Computed values

formula; space group; case; theory; remark; cell parameter a [angstrom]; lattice parameter c [angstrom]; ρ [g/cm^3]; nearest-neighbor distance averaged over all atoms [angstrom]; shortest N–X distance (X in the first shell) [angstrom]; maximum first-shell bond length around nitrogen [angstrom]
MoCrN₂; P-3m1; +3% biaxial strain in the (0001) plane; PBE; doubtful; 2.879; 5.314; 7.662; 2.100; 2.071; 2.187